Calculations on the (010) surface of VMo3 [Immm] (6.5 Å film) with r2SCAN meta-GGA (remark: doubtful) yield a density of states within about 0.2 eV of the Fermi energy of 1.079 states/eV per atom.

With r2SCAN meta-GGA, we obtain for the (101) surface of U2N2Te [I4/mmm] (7.3 Å film) a density of states within about 0.2 eV of the Fermi energy of 0.473 states/eV per atom, an electron spin polarization in an energy window around EF of 100 % and a maximum local spin moment of 2.051 μB.

Calculations on the (110) face of GaRhRuZr [F4̄3m] (6.6 Å film) with rev-vdW-DF2 yield a density of states within about 0.2 eV of the Fermi energy of 0.652 states/eV per atom.

Calculations on the (010) face of IrBa₂O₃ [Immm] (6.0 Å film) with DFT (PBEsol) yield a density of states within about 0.2 eV of the Fermi energy of 0.633 states/eV per atom.